Computed values

gas-phase ion-pair formation e⁻ + GeMe2F → GeMeF⁺ + CH3⁻ + e⁻; B2GP-PLYP-D3(BJ)//ωB97X-D3(BJ) (remark: not checked against measurements); thermodynamic energy threshold E_thr at 0 K 10.66 eV
dissociative electron capture by GeCl2(NH2)2 in the gas phase giving GeCl2(NH2) + NH2⁻; PBE0-D3(BJ)//ωB97X-D3(BJ) (remark: not checked against measurements); thermodynamic energy threshold E_thr at 0 K 2.93 eV